Simulation summary

clean Co(0001), surface Co atom (bonded to 9 Co, and to N of the adsorbate; 0.2 Å above the adsorbate-free surface's top heavy atom) beside intact adsorbed NH3, at a coverage of 1.19/nm² / PBEsol ΔSCF on r2SCAN+rVV10 geometries (remark: its calibration, in a metal, may not carry over; about the mean of a spin-split line) / Co 2p3/2 core-level binding energy (CLBE, Fermi-level reference, aligned to one measured peak) 778.25 eV